Within r²SCAN, a chlorine dopant on an arsenic site (Cl_As) in ordered Ga0.875Al0.125As (#216) (ordered alloy, 16e site, CN = 4 (Ga), mean bond 2.46 Å) is found to have a d_min(Cl–Ga), q = +2 of 2.66 Å, a magnitude of the Cl displacement from its lattice site for defect charge +2 of 0.05 Å, a d_min(Cl–Ga), q = 0 of 2.41 Å and a magnitude of the Cl displacement from its lattice site for defect charge 0 of 0.96 Å.